Simulation summary

PBEsol run on Sr2Ag2PSb (space group P-6m2), +3% biaxial strain in the (10-10) plane finished: V/N = 26.1 A^3/atom
mBJ run on ScAgCr2O8 (space group I-4m2), pressure: 8 GPa finished: calculated E_g (direct) = 0.724 eV
PET-OMat-S (machine-learned potential) run on TaTi2 (space group Fd-3m) (remark: without LO-TO splitting) finished: highest phonon wavenumber at q = 0 (without LO–TO splitting) = 355 1/cm
evGW0@r2SCAN run on Na4CdAs2 (space group R-3m), +1.2% isotropic strain within the (0001) plane finished: calculated energy gap = 1.38 eV
r2SCAN+D3(BJ) run on Cs3K2AgSb2 (space group R-3m), -3.6% isotropic strain within the (10-10) plane finished: calculated energy gap = 1.61 eV
WC run on CuNiAl12 (space group R-3) finished: DOS within ~0.4 eV of E_F = 0.394 states/eV per atom
PBEsol+SOC run on La2Y2In2O (space group I4/mmm) (remark: doubtful: the average over energy may be far from the value at the Fermi level itself, and can even change the other way) finished: DOS within ~0.2 eV of E_F = 0.694 states/eV per atom
r2SCAN+rVV10 run on TaSn2S6 (space group R-3) finished: V/N = 22.7 A^3/atom
WC run on CrCu3 (space group Pm-3m) (remark: not the ground state) finished: V/N = 12.3 A^3/atom
PBEsol run on Cs2KRhCl6 (space group Fm-3m), keeping the Cs2AgRhCl6 lattice finished: strong-absorption onset (α = 10 μm⁻¹) = 3.562 eV, spectral reflectance at 589 nm = 13.54 %, real refractive index (589 nm) = 2.164, absorption index k at 589 nm = 0.012, real refractive index (193 nm) = 1.890, absorption index k at 193 nm = 0.219
SevenNet-0 (machine-learned potential) run on Zn6TiO8 (space group Fm-3m) finished: lowest q = 0 optical phonon frequency ν_opt (minus sign if imaginary) = 52.13 1/cm
AM05 run on Ti2C (space group P-3m1), keeping the Zr2C lattice finished: DOS within ~0.2 eV of E_F = 1.094 states/eV per atom, avg. Fermi velocity v_F = 1.978 10⁵ m/s
r2SCANh run on GeHF3 (space group P6_3), pressure: 8 GPa finished: calculated energy gap = 8.46 eV
mBEEF run on In3Ga3AsP5 (space group Pm) (remark: doubtful: it includes the strain energy of another functional's geometry) finished: enthalpy of formation = -0.29 eV per atom
r²SCAN run on Be2SnPbP4 (space group I-4) finished: V/N = 20.4 A^3/atom
MACE-MPA-0 (machine-learned potential) run on Cs2InSbI6 (space group Fm-3m) finished: V/N = 50.3 A^3/atom
MACE-MPA-0 (machine-learned potential) run on TaCoNiAl5 (space group Pmm2), on the lattice of TaNbNiAl5 finished: bulk elastic modulus = 92 GPa
PBEsol run on UAsSe (space group P4/nmm) finished: enthalpy of formation = -0.90 eV per atom
AM05 run on NiNbGe2 (space group P4/nmm), FM finished: DOS within ~0.4 eV of E_F = 0.607 states/eV per atom, spin polarization near the Fermi level = -5.17 %, highest spin magnetic moment among all atomic sites = 0.196 Bohr magnetons
PBEsol run on Hf2MnCo3 (space group R-3m), -1.5% biaxial strain in the (0001) plane, other dimensions held finished: DOS within ~0.2 eV of E_F = 1.109 states/eV per atom, spin polarization near the Fermi level = 7.00 %, highest spin magnetic moment among all atomic sites = 1.683 Bohr magnetons, orbital magnetic moment μ_L of the most magnetic species = -0.002 Bohr magnetons, energy difference ΔE with respect to the unstrained lattice = 8.585 meV atom⁻¹, direction-averaged in-plane stress σ_ip (positive for tension) = -7.217 GPa
HSE06 run on Sc2AsSb (space group Imma) (remark: doubtful: it includes the strain energy of another functional's geometry) finished: enthalpy of formation = -1.33 eV per atom
PBEsol+DMFT run on TaRuP (space group Pnma), keeping the TaFeP lattice finished: max. long-lived d moment (PM state) = 0.028 Bohr magnetons, max. d-shell μ_inst = 1.434 Bohr magnetons, quasiparticle mass renormalization = 1.046
MACE-MPA-0 (machine-learned potential) run on MnFe5GeGa (space group Amm2), under uniaxial strain of +0.5% in the [010] direction finished: energy difference ΔE with respect to the unstrained lattice = 0.160 meV atom⁻¹, uniaxial tensile stress (negative in compression) = 0.846 GPa
MACE-MPA-0 (machine-learned potential) run on YIn2Ga2As5 (space group Immm) finished: lowest q = 0 optical phonon frequency ν_opt (minus sign if imaginary) = -83.51 1/cm